MnFe4Co2 in Fmm2, +1.6% biaxial strain in the (001) plane; DFT (PBE); cell volume per atom: 11.6 Å3/atom